Crystal & Case & Method & Remark & Zero-point vibrational energy (ZPVE) correction to the forward barrier height, with H [eV] & ZPE correction to the forward barrier (D) [eV] & ZPVE correction to the reverse reaction barrier with H [eV] & ΔZPE‡_rev (D) [eV] & ZPE correction to the reaction energy (H) [eV] & Zero-point energy correction to the reaction energy, with deuterium [eV] \\
\hline
regular Si-Si bond site in the near-interface region of Si(001) with a nitrided SiO$_2$ dielectric & 1.2 Å into the Si from interface 1, total charge 0, reaction: Si-Si + NH3 → Si-NH2 + H-Si & r2SCAN & one path at one site in one model; only H's modes are counted; not checked against measurements & -0.192 & -0.136 & -0.067 & -0.048 & -0.125 & -0.088 \\
a Si dangling bond (backed by two Si and one O) near the interface of HfO2/SiO2 on Si(001) & 0.5 Å into the Si from interface 4, the lower (001) face of Si against SiO2, total charge +1, reaction: Si-H → bare Si + H on a nearby anion & r2SCAN & one path at one site in one model; the products have a lower arrangement; only H's modes are counted, with one too many at the saddle; the same calculation in HSE06 missed its lab check & -0.073 & -0.052 & -0.169 & -0.119 & 0.095 & 0.067 \\